With r2SCAN with HSE06 band edges, we obtain for oxygen-site carbon (CO) in polar orthorhombic ZrO<sub>2</sub> (Wyckoff 4a site, coordinated by 3 Zr and 1 O, mean neighbour distance 2.23 Å) (remark: a charge may not be stable; the host's gap may be too narrow) a trap level E<sub>t</sub> − E<sub>v</sub> (+3/+2) of 2.78 eV, a trap depth E<sub>c</sub> − E<sub>t</sub> (+3/+2) of 2.72 eV, a trap level E<sub>t</sub> − E<sub>v</sub> (+2/+1) of 2.95 eV and a trap depth E<sub>c</sub> − E<sub>t</sub> (+2/+1) of 2.54 eV.
Calculations on oxygen-site phosphorus (PO) in α-quartz SiO<sub>2</sub> (overall spin moment 1 μB when the defect charge is +2, 2 μB when it is +1, metastable arrangement when it is +1) with r²SCAN (remark: it has rearranged away from the named sites; this method missed its lab check) yield a trap level E<sub>t</sub> − E<sub>v</sub> (+2/+1) of 1.34 eV and a trap depth E<sub>c</sub> − E<sub>t</sub> (+2/+1) of 5.27 eV.